Simulation summary

monoclinic AlBN2 (Pm), -1% uniaxial strain along [100]
functional: r2SCAN+rVV10
strain energy: 0.699 meV atom⁻¹
longitudinal stress in uniaxial tension (+) or compression (−): -2.406 GPa

orthorhombic AlB2N3 (Imm2), -1% uniaxial strain along [010]
functional: optPBE-vdW
strain energy: 1.379 meV atom⁻¹
longitudinal stress in uniaxial tension (+) or compression (−): -5.797 GPa

trigonal InAl2N3 (P3m1), +2% uniaxial strain along [0001]
functional: PET-OMat-S (machine-learned potential)
strain energy: 5.071 meV atom⁻¹
longitudinal stress in uniaxial tension (+) or compression (−): 6.664 GPa

tetragonal Fr2RbH3 (I4/mmm), -2% biaxial strain in the (100) plane
functional: revTPSS
strain energy: 1.936 meV atom⁻¹
⟨σ_∥⟩ (tension positive): -0.462 GPa

monoclinic Rb2Zn2OSe2 (C2/m), +2% uniaxial strain along [100]
functional: PET-OMat-S+D3(BJ) (machine-learned potential)
strain energy: 2.377 meV atom⁻¹
longitudinal stress in uniaxial tension (+) or compression (−): 1.581 GPa

In4AlSb3P2 (Cm), +0.5% biaxial strain in the (001) plane
functional: PET-OMAD-S (machine-learned potential)
strain energy: 0.319 meV atom⁻¹
⟨σ_∥⟩ (tension positive): 0.349 GPa

brownmillerite Ba2In2O5, +2% biaxial strain in the (001) plane
functional: MS-B86bl
strain energy: 6.619 meV atom⁻¹
⟨σ_∥⟩ (tension positive): 3.235 GPa

hexagonal LuCuO2 (P63/mmc), -1.5% biaxial strain in the (10-10) plane, other dimensions held
functional: MS0
strain energy: 10.53 meV atom⁻¹
⟨σ_∥⟩ (tension positive): -5.663 GPa